Calculated properties

compound	space group	system	theory	remark	result
Ti₅Si₃	No. 193	Ga interstitial	PBEsol on r2SCAN geometries	not checked against measurements; it pushes an atom of Si off its site	solution energy (against bulk Ga) 0.38 eV
reaction RhF6* → RhF5* + F* on Si-terminated MnP-type RhSi(011) (axes b < a < c) precovered with 10.1 F per nm²	-	1.58 nm² cell	harmonic transition-state theory on r2SCAN+rVV10//rev-vdW-DF2	the same calculation in rev-vdW-DF2 missed its lab check on clean surfaces' barriers; the layer has a lower arrangement that the search missed; the saddle has no imaginary mode on a rigid slab; a structure isn't fully relaxed; the surface itself rearranges; the layer rearranges into a higher form than its reference, and a lower one may exist; may include a further rebuilding of the surface; any barrier to entering the layer is left out; may be too fast, as any rise to the separated fragments isn't counted	log10 of the reaction probability per collision from the gas (300 °C, if the layer doesn't block it) 0.0
decomposition of Co(CO)₃(NO)* to Co(CO)₂(NO)* + CO* on CH₃CH(CH₂)CH₃-covered Al/Co-terminated CoAl(110) at 2.2 CH₃CH(CH₂)CH₃/nm²	-	0.91 nm² cell	rev-vdW-DF2	this method missed its lab check on clean surfaces' barriers; an adsorbed state may be short-lived; it may split as it lands; the saddle is mainly another motion than the bond's breaking	activation barrier from the adsorbed reactant 0.01 eV
hexagonal GaN	-	B substituting for Ga, neutral	r2SCAN + T-matrix	not checked against measurements	lowest resonant phonon-scattering frequency (sharp or broad, from the scattering phase shifts) 7.6 THz
bare anatase TiO2(101)	-	surface O atom (bonded to 2 Ti, and to Ga of the adsorbate; level with the adsorbate-free surface's top heavy atom) beside intact adsorbed GaMe3, coverage 0.86 per nm²	r2SCAN ΔSCF on r2SCAN+rVV10 geometries	its lab check passed, but had no case like this	core-level O 1s binding energy (from the vacuum level of the adsorbate-free surface, calibrated to one measured line) 535.71 eV; core-level O 1s binding-energy shift (relative to the substrate's own line) 0.13 eV; initial-state part of the O 1s shift (relative to the substrate's own line) -0.01 eV; final-state (screening) part of the O 1s shift (relative to the substrate's own line) 0.14 eV
PtAl2	Fm-3m	Ti on Al's site, rich limits set by the pure elements or spontaneous vacancies, ignoring other compounds	r2SCAN meta-GGA	not checked against measurements	solution energy (Pt-rich, Ti from bulk Ti) -1.00 eV; solution energy (Al-rich, Ti from bulk Ti) 0.45 eV
bare TiN(100) surface	-	reaction SiCl4 → SiCl3* + Cl* (dissociative adsorption), 1.16 nm² cell	r2SCAN+rVV10	this method missed its lab check on barriers	activation barrier (from the adsorbed state) 0.25 eV; transition-state energy (relative to the separated reactants) -1.93 eV; reverse barrier 0.52 eV
CH₃CH₂CH₂(ads) → CH₃CHCH₂(ads) + H(ads) on the Ir(100) surface	-	-	harmonic transition-state theory on optB88-vdW//rev-vdW-DF2	the same calculation in rev-vdW-DF2 missed its lab check on barriers	log10 of the forward rate constant in s⁻¹ (200 °C) 10.5; log10 of the forward rate constant in s⁻¹ (300 °C) 10.8; log10 of the forward rate constant in s⁻¹ (400 °C) 11.1; log10 of the backward rate constant in s⁻¹ (300 °C, per site at unit coverages) 5.2
gas-phase ligand exchange Ni(EtCp)2 + Al(CH3)3 → Ni(EtCp)(CH3) + Al(EtCp)(CH3)2	-	-	PBE0-D3(BJ)//ωB97X-D3(BJ)	not checked against measurements	transition-state enthalpy at 298 K (relative to the separated reactants, triplet path, step 1 of 2) 22.1 kJ/mol
homogeneous gas reaction IrH(CO)₄ + O → Ir(CO)₄ + OH (abstraction by O)	-	-	ωB97M-V//ωB97X-D3(BJ)	-	Eckart tunneling factor at the highest transition state (100 °C) 1; Eckart tunneling factor at the highest transition state (200 °C) 1; Eckart tunneling factor at the highest transition state (300 °C) 1; Eckart tunneling factor at the highest transition state (400 °C) 1
α-cristobalite SiO2(101) with 4.9 single silanols per nm²	-	band of the Si-O stretch of OH bonded to Si (the higher in wavenumber of 2 such; one mode per cell) at the reacting site after the step O-H* + Hf(MeCp)2Me(OMe) → O-Hf(MeCp)Me(OMe)* + MeCpH, 1.6 nm² cell	rev-vdW-DF2	the product may have lower forms	mean length of the stretching bonds 1.628 Å
interstitial H in amorphous In-Ga-Sn oxide (In:Ga:Sn = 4:1:1)	-	mean over sites	HSE06 hybrid DFT	a learned potential made the glass; not checked against measurements	lowest single-hop barrier (charge +1, the proton moves to another O) 0.82 eV
sinoite (Si₂N₂O)	-	Al–Al defect pair (Al_Si–Al_Si), charge +1, spin 3/2, about C1 symmetry, nucleus: Si with 1 O at 1.61 Å and 3 N at 1.70 to 1.77 Å, 3.51 Å from the atom with the most spin	DD-PBE0 on HSE06 geometries	-	net spin on the atom (in its Voronoi cell) -0.003 electrons
added Mo atom in a-SiBCN (8% H)	-	charge 0, mean over cells	r2SCAN meta-GGA	the glass is a bond-switching model; an electronic state is unsure; a saddle is unconfirmed	strain energy of the glass (at the transition state of migration) 6.40 eV
gas-phase dissociation SbMe2(NEtMe) → SbMe2 + NEtMe	-	-	PBE0-D3(BJ)//ωB97X-D3(BJ)	not checked against measurements	bond dissociation energy at 0 K 2.09 eV
aqueous reaction with reactants Br₂ and Si(OH)₂(SiH₃)₂ and products SiBr(OH)₂(SiH₃) and SiH₃Br	-	undissociated molecules at 1 mol/L in pure water, no explicit solvent	PBE0-D3(BJ)/SMD//B3LYP-D4	checked against only a few measurements	Gibbs energy of reaction at 25 °C -293.6 kJ/mol